{"compound": "ZrO2(-111) (monoclinic, clean surface)", "system": "Co atom (in C12H10Co2O6; bonded to 6 C and Co) of reacted dicobalt hexacarbonyl tert-butylacetylene (rearranged), areal coverage of 0.75 per square nanometer", "method": "PBEsol ΔSCF on r²SCAN+rVV10 geometries", "remark": "not checked against measurements; other products may be lower; less sure for a transition metal in a compound", "core-level Co 2p3/2 binding-energy shift (relative to Co bonded to 5 C and Co in gaseous CCTBA) [eV]": -0.45}
{"compound": "an O vacancy with added NH near the interface of SiO2 on the polar faces of 4H-SiC (model 3)", "system": "0.8 Å into the amorphous SiO2 from interface 1, the Si face, (0001), of 4H-SiC against SiO2", "method": "DFT-HSE06", "remark": "one site in one model; the passivant doesn't stay bonded at the defect; its rebonding leaves an atom further out short of a bond; not checked against measurements", "BE relative to a free NH radical (positive = bound), charge state +1 initial and final [eV]": 5.50}
{"compound": "amorphous multicomponent oxide with In, Ga and Zn cations in a mole ratio of 3:1:1", "system": "Ga atom (bonded to 4 O; 3.86 Å from the defect) at an O vacancy with one H 2.8 Å away (charge -1; as H on metal; the missing O was bonded to 3 In and 1 Ga; the metals nearest to the vacant site are Ga at 1.4 Å, In at 2.0 Å, In at 2.5 Å, In at 3.6 Å and Ga at 3.9 Å)", "method": "HSE06 on r²SCAN geometries", "remark": "such values missed their lab check; a learned potential made the glass; metals trap two of the electrons, and in HSE06 such forms are almost never as stable as charge +1", "C_Q (e²qQ/h) of ⁷¹Ga [MHz]": 9.7}
{"compound": "Si3H8* → SiH3SiH2* + SiH3* step on Si-terminated tetragonal-phase MoSi2(112) at a CO pre-coverage of 9.7 nm⁻²", "system": "surface cell area 1.24 nm²", "method": "optB88-vdW//rev-vdW-DF2", "remark": "the same calculation in rev-vdW-DF2 missed its lab check on clean surfaces' barriers; the layer has a lower arrangement that the search missed; the surface itself rearranges; counts from the reactant's rearranged layer; may include a further rebuilding of the surface; only an estimate, as no saddle converged", "transition-state energy relative to the gas-phase reactant [eV]": 2.15}
{"compound": "rhombohedral Sb2Te3", "space_group": "R-3m", "system": "Ir on Sb's site, with the pure elements as reservoirs", "method": "r²SCAN+rVV10 with HSE06 band edges", "remark": "an unsure finite-size correction; not checked against measurements", "formation energy with the Fermi level at midgap [eV]": 0.22, "most stable charge state with the Fermi level at midgap [e]": 0.00}
{"compound": "4-atom Ag cluster on the β-Si3N4(10-10) surface terminated by 4.5 NH2 and 4.5 NH per nm²", "system": "most stable structure located, not reacted with the substrate", "method": "DFT-PBEsol", "remark": "the same calculation in r2SCAN+rVV10 missed its lab check", "binding energy per atom relative to isolated adatoms (positive = bound) [eV]": 1.37, "energy per atom relative to the bulk metal [eV]": 1.18, "Eb/n relative to isolated gas-phase atoms (positive = bound) [eV]": 1.91, "energy required to break up into separate 2- and 2-atom clusters on the surface [eV]": 0.64}
{"compound": "single gold atom on the (110) face of niobium", "method": "r²SCAN+rVV10", "adatom–Nb bond length (shortest) at the most stable site [Å]": 2.69, "adatom height at the lowest-energy site, relative to the outermost atom of the clean surface [Å]": 2.07, "Bader charge at the most stable site [e]": -0.72, "absolute Hirshfeld spin moment of the adatom at its most stable site [Bohr magnetons]": 0.00}
{"compound": "4H-silicon carbide", "system": "Mg on the Si site adjacent to O on the C site, most favourable atomic arrangement for each defect charge", "method": "DD-r²SCAN", "remark": "not checked against measurements", "relaxation volume for q = +1, EF at the VBM [Å³]": 4.1, "V_rel (q = +1, EF = CBM) [Å³]": 4.6, "linear strain dependence of the formation energy under in-plane biaxial tension on (001), defect charge +1, Fermi level pinned at the valence band edge [meV/%]": -153, "strain derivative of the defect formation energy for uniaxial stress along [100] (tensile strain positive), charge state +1, EF at the VBM, minimum over defect orientations [meV/%]": -89, "formation energy change per unit tensile strain under [100] uniaxial stress, highest value over orientations, q = +1, EF at the valence band maximum [meV/%]": -19}
{"compound": "monoclinic hafnium oxide", "system": "Al on the Hf site adjacent to Si on the Hf site, most favourable atomic arrangement for each defect charge", "method": "DFT-HSE06", "remark": "not checked against measurements", "relaxation volume for q = -1, EF at the VBM [Å³]": -4.8, "V_rel (q = -1, EF = CBM) [Å³]": -4.8, "linear strain dependence of the formation energy under in-plane biaxial tension on (001), defect charge -1, Fermi level pinned at the valence band edge [meV/%]": 284, "dE_f/dε (uniaxial stress ∥ [100], tensile ε > 0, q = -1, EF = E_VBM) [meV/%]": 77}
{"compound": "magnesium oxide", "space_group": "Fm-3m, cubic", "system": "primary Mg recoil, E_recoil = 74 eV, single run, T = 0 K, N = 184 atoms, CN = 6 (O), PKA direction [-1 -0.88 -0.23], 42° off the PKA→O bond vector, impact parameter b = 0.6 Å to Mg 2.9 Å ahead", "method": "r²SCAN molecular dynamics", "PKA displacement at t = 386.51 fs [Å]": 2.87}
{"compound": "third transition state for cleavage of the Sc–N bond in the ScN cluster model Sc(OH)F(H2O)-NHSc(OH)2(H2O) by HF2⁻ in aqueous solution", "system": "3 further explicit waters, etchant at 1 mol/L, a path on which the metal first binds the new group; at this point: Sc-N breaks and H transfer", "method": "ωB97M-V/SMD//B3LYP-D4", "Sc(central)–N(leaving) Wiberg index": 0.20, "IAO partial charge of the central Sc [e]": 1.40, "IAO partial charge of the leaving nitrogen atom [e]": -0.97}
{"compound": "the gas-phase abstraction Ni(EtCp)2 + OH → Ni(cyclo[C(CH2CH2)CHCHCHCH])(EtCp) + H2O", "method": "PW6B95-D3(BJ)//ωB97X-D3(BJ)", "remark": "the same calculation in ωB97M-V missed its lab check on transition metals' reaction enthalpies", "ΔrH(298 K) [kJ mol⁻¹]": -67.3}
{"compound": "scandium trialuminide", "space_group": "Pm-3m, cubic", "system": "H atoms dispersed at random in the lattice interstices, concentration of 12.0 per 100 lattice sites, initially placed at the site identified by a DFT search", "method": "LDA on PBEsol geometries", "remark": "the interstitials may not be on their most stable site", "energy shift per interstitial if initialised instead on the learned-potential site [eV]": 0.03}
{"compound": "zinc-blende CdS", "space_group": "F-43m", "system": "interstitial K, with chemical potentials relative to the elements of 0 eV for K", "method": "r²SCAN with HSE06 band edges", "remark": "a lower state may be missing; not checked against measurements", "charge-state +1 formation energy (EF at the VB maximum) [eV]": -1.25, "formation energy with the Fermi level at midgap [eV]": -0.20}
{"compound": "zinc-blende aluminum phosphide", "system": "Ta on the Al site, +2 charge state, excluding phonon scattering by free carriers", "method": "r²SCAN + T-matrix and Boltzmann transport", "remark": "this method missed its lab check on dopants that give free carriers; the defect's scattering is probably a little low", "lattice thermal conductivity (LTC) with 1 × 10^17 defects/cm^3 at room temperature [W/(m·K)]": 105, "300 K lattice thermal conductivity at a defect density of 1E18 cm-3 [W/(m·K)]": 97.4, "phononic thermal conductivity at room temperature with 1 × 10¹⁹ defects per cubic centimetre [W/(m·K)]": 73.6, "κ_latt(300 K) at a defect concentration of 1×10²⁰ cm⁻³ [W/(m·K)]": 32.5, "phonon thermal conductivity at room temperature and a defect density of 1 × 10²¹ cm⁻³ [W/(m·K)]": 9.12}
{"compound": "reaction WO2Cl2(g) + 1/4 (CH3)3CNH2(g) → W(s) + CO2(g) + 2 HCl(g) + 1/4 NH3(g)", "method": "ωB97M-V with measured sublimation enthalpies", "remark": "this method missed its lab check", "298 K reaction enthalpy [eV]": 0.97}
{"compound": "CH2CH2OH adsorbed on Ru(0001) precovered with 1.9 (Cp) per nm²", "system": "1.59 nm² cell", "method": "r²SCAN+rVV10//rev-vdW-DF2", "remark": "the same calculation in rev-vdW-DF2 missed its lab check on clean surfaces; the clean surface's cell may differ in width", "adsorption energy penalty vs. the clean surface (positive = weaker binding) [eV]": 0.17}
{"compound": "transition state of the gas-phase ligand exchange Rh(acac)(cod) + AlI3 → Rh(cod)I + Al(acac)I2", "system": "singlet path, step 1 of 2; acac: acetylacetonate, cod: 1,5-cyclooctadiene", "method": "ωB97X-D3(BJ)", "Rh-O internuclear distance for the bond broken in going from reactants to products [Å]": 2.11, "Mayer bond order for the rhodium–oxygen bond that undergoes cleavage in the reaction": 0.29, "Al-I internuclear distance for the bond broken in going from reactants to products [Å]": 2.60, "Mayer bond order for the aluminum–iodine bond that undergoes cleavage in the reaction": 0.78, "d(Rh–I) for the bond formed by the reaction [Å]": 2.69, "Rh–I Mayer BO (bond made in the reaction)": 0.56}
{"compound": "reaction Ru(dmbd)(CO)3* → Ru(CH3C(CH2)C(CH2)CH2)(CO)3* + H* on Al-terminated RuAl(100) precovered with 22.3 Ru per nm²", "system": "1.61 nm² cell, dmbd: 2,3-dimethylbutadiene", "method": "optB88-vdW//rev-vdW-DF2", "remark": "the same calculation in rev-vdW-DF2 missed its lab check on clean surfaces' barriers; the search may have missed a lower arrangement of the layer; it binds differently on the clean surface", "ETS(covered) − ETS(clean), both relative to the gas phase [eV]": -4.27}
{"compound": "MgF2(110) surface", "system": "reaction Mg(PEt3)* + 2 F* → Mg vacancy + MgF2(PEt3)(g) at a top Mg atom (originally bonded to 5 F), 1.58 nm² surface cell", "method": "ωB97M-V//r²SCAN+rVV10", "remark": "not checked against measurements", "energy to desorb the etch product [eV]": 6.46}
{"compound": "α-cristobalite SiO2(101) with 4.9 single silanols per nm²", "system": "etch step (*O)SnF3 + H2O(g) → *OH + SnF3(OH)(g) (H2O breaking the last Sn-O back bond; once the site has reacted with 2 HF; Sn in place of the reacting Si atom; the site also has a dative bond to *OH), 1.63 nm² cell", "method": "HSE06-D3(BJ)//r²SCAN+rVV10", "calculated thin-slab bandgap (before the etch step, surface states included) [eV]": 6.84, "slab valence band maximum (VBM) including surface states, relative to vacuum, before reaction [eV]": -9.62, "lowest unoccupied orbital energy of the initial slab on the absolute vacuum scale [eV]": -2.78}
{"compound": "amorphous In-Zn oxide (In:Zn = 2:1)", "system": "Zn atom (bonded to 5 O at 1.89 to 2.27 Å), defect-free, quenched sample 6", "method": "HSE06 on r²SCAN geometries", "remark": "such values missed their lab check; a learned potential made the glass", "⁶⁷Zn C_Q [MHz]": -29.1}
{"compound": "amorphous BN (sp²-bonded) containing one interstitial Sc atom", "system": "charge state +3, EF at midgap, averaged over the lowest-energy site of each cell", "method": "r²SCAN+rVV10 on r²SCAN geometries", "remark": "not checked against measurements; the glass is a bond-switching model; the glass settled further in some cells", "incorporation energy with respect to bulk Sc [eV]": -0.19, "dissolution energy with respect to a free Sc atom [eV]": -4.38}
{"compound": "amorphous In-Ga-Zn oxide (In:Ga:Zn = 3:1:2)", "system": "In atom (bonded to 6 O; 3.60 Å from the defect) at interstitial H (charge -1; as H on metal; nearest metals Zn at 1.7 Å, In at 1.8 Å, In at 2.8 Å, In at 2.8 Å and Ga at 3.4 Å)", "method": "DFT-r2SCAN", "remark": "not checked against measurements; a learned potential made the glass; usually not the lowest form at this charge; without the cell's charged background, about 0.2 eV higher per unit of positive charge; with the core hole its sign may differ", "In 1s binding energy shift in the initial-state approximation, relative to the In mean in the pristine film [eV]": -0.41, "initial-state In 1s core-level shift (CLS) from the same atom's binding energy in the pristine structure [eV]": 0.02}